DFT results

At the r²SCAN+rVV10 level, a vacuum-separated Hf0.5Zr0.5O2 (101) slab containing 8 cation planes and constructed from the non-centrosymmetric orthorhombic structure (space group Pca2_1) (c as the polar axis, Hf and Zr alternating plane by plane, 37 Å² slab cell with 2 × (F replacing O on its negative face plus F⁻ added on its positive face)) (remark: not checked against measurements; it may have no barrier to the lower form; only metastable) shows a polar displacement in the film's middle as a share of the bulk's (along the bulk's direction) of 182 %, a polar displacement of the cations relative to the anions in the film's middle (in-plane magnitude) of 0.365 Å and a polar displacement of the cations relative to the anions in the film's middle (toward the positive face) of 0.381 Å.
According to r²SCAN+rVV10, a vacuum-separated HfO2 (001) slab containing 6 cation planes and constructed from the non-centrosymmetric orthorhombic structure (space group Pca2_1) (Ps along c, 1 × (F⁻ on the + face, H⁺ on the − face) adsorbed per cell of area 26 Å²) (remark: not checked against measurements) has a polar displacement in the film's middle as a share of the bulk's (along the bulk's direction) of 110 %, a polar displacement of the cations relative to the anions in the film's middle (in-plane magnitude) of 0.008 Å and a polar displacement of the cations relative to the anions in the film's middle (toward the positive face) of 0.316 Å.